DFT results

When the Σ53 (950)[001] symmetric tilt grain boundary in fcc Cu is calculated with RPBE (remark: not checked against measurements), the interfacial work of separation is 2.00 J m-2.
When Al0.75Sc0.25N (wurtzite), La content 16.7% of cation sites ((0001) film, equibiaxial strain -2%, one SQS realization (Al28Sc12La8N48), lowest unconstrained path found for polarization switching in 48 f.u.) is calculated with LDA (remark: not checked against measurements; the path passes a structure below both polar states), the switching barrier Eb is 28.9 meV per formula unit.
When an Ag interstitial in titanium diboride (space group No. 191) is calculated with optB86b-vdW on r2SCAN geometries (remark: not checked against measurements; may not be converged with the cell's size; it pushes an atom of B off its site), the E_sol(Ag) vs. bulk Ag is 11.63 eV.
We ran rev-vdW-DF2//r2SCAN+rVV10 on the reaction MoOF4 → MoOF3* + F* at a full inhibitor layer of acetic acid (bound by AcOH + OH* → C2H3O2* + H2O; 3.4 per nm²) on amorphous SiO2 with 4.1 OH per nm² (1.45 nm² cell) (remark: not checked against measurements; one patch of a glass that a learned potential made; the slab has a lower form) and found that its energy of the transition state with respect to the separated reactants is 0.73 eV, its activation barrier from the adsorbed state is 1.60 eV, its inhibitor-induced shift in transition-state energy (inhibited minus uninhibited surface, each at its best site) is 0.79 eV and its reaction energy to the adsorbed products, relative to the separated reactants is 0.60 eV.
When hexagonal rhenium diboride is calculated with r2SCAN + Boltzmann transport (remark: this method missed its lab check), the electron mean free path in the a direction at 295 K, as the ρλ product over the electron-phonon resistivity is 14.2 nm, the EMFP at 295 K, ∥ c (ρλ product / phonon-limited resistivity) is 21.9 nm, the current-weighted electron mean free path along the a axis at 295 K is 15.1 nm and the current-weighted electron MFP along c at 295 K is 24.4 nm.
When an O-on-N antisite adjacent to a missing N atom in sinoite (disilicon dinitride oxide) (in the q = -2 charge state) is calculated with r2SCAN (remark: such values missed their lab check; the frozen core may make Si's shifts 10 to 20% too large), the defect-induced change in the 2p binding energy of one silicon atom 1.4 Å from the center of the defect (initial-state model, relative to the perfect crystal) is -1.66 eV, the defect-induced change in the 2p binding energy of one silicon atom 1.9 Å from the center of the defect (initial-state model, relative to the perfect crystal) is -2.23 eV, the defect-induced change in the 2p binding energy of one silicon atom 2.1 Å from the center of the defect (initial-state model, relative to the perfect crystal) is -1.97 eV, the defect-induced change in the 2p binding energy of one silicon atom 3.0 Å from the center of the defect (initial-state model, relative to the perfect crystal) is -2.57 eV, the defect-induced change in the 2p binding energy of one silicon atom 3.1 Å from the center of the defect (initial-state model, relative to the perfect crystal) is -1.33 eV and the defect-induced change in the 2p binding energy of one silicon atom 3.5 Å from the center of the defect (initial-state model, relative to the perfect crystal) is -2.04 eV.
We ran rev-vdW-DF2//r2SCAN+rVV10 on the reaction 1/2 Cl2(g) → Cl(surface) on rearranged form of bare C54-TiSi2(001), after adsorbing 7.7 Cl per nm² (1.57 nm^2 surface supercell) (remark: not checked against measurements; a rebuilt layer, which a real surface needn't reach) and found that its mean ΔE_rxn from zero up to this coverage is -2.34 eV and its average reaction energy from 5.1 per nm² to this coverage is -1.67 eV.
We ran RPBE//r2SCAN+rVV10 on the ligand transfer F* + SiCl2(CH3)2 → Cl* + SiFCl(CH3)2, which hands Cl to a top Mg atom (originally bonded to 5 F) on MgF2(110) (1.58 nm² cell) (remark: not checked against measurements) and found that its E_ads before reaction (negative = bound) is -0.02 eV and its reaction energy before product desorption, relative to the separated reactants is 0.41 eV.
When N(CH3)3-covered Ir(111) (cell cross-section 1.03 nm^2) is calculated with RPBE//rev-vdW-DF2, the E_ads per adsorbate at 1.0 nm⁻² (average, negative = bound) is -0.16 eV, the E_ads per adsorbate at 1.9 nm⁻² (average, negative = bound) is 0.11 eV, the E_ads per adsorbate at 2.9 nm⁻² (average, negative = bound) is 0.36 eV and the E_ads per adsorbate at 3.9 nm⁻² (average, negative = bound) is 0.75 eV.
We ran r2SCAN+rVV10 on a P atom (bonded to 3 H, and to Ru of the surface) of intact adsorbed PH3 on Ru(0001), with a quarter layer of O in hcp hollows (2×2) (coverage 0.99 per nm²) (remark: at best metastable, as a reacted form is lower) and found that its internuclear distance of the phosphorus-hydrogen bond is 1.41 Å, its bond length between adsorbate P and surface Ru is 2.30 Å and its vertical position with respect to the top non-H surface atom prior to adsorption is 1.1 Å.
When one palladium atom on free-standing monolayer 1H-MoS2 with one molybdenum vacancy (at the saddle point for penetration through the sheet) is calculated with r2SCAN+rVV10, the magnitude of z relative to the sheet midplane is 0.42 Å, the Bader charge on the Pd atom is 0.33 e, the μ_Pd (Hirshfeld) is 0.00 Bohr magnetons, the total magnetization is 0 Bohr magnetons, the minimum Pd–S distance is 2.27 Å and the minimum Pd–Mo distance is 3.10 Å.
When the gas-phase dissociation Co(MeCp)H → Co(MeCp) + H is calculated with ωB97M-V//ωB97X-D3(BJ) (remark: not checked against measurements), the bond dissociation energy at 0 K is 3.03 eV.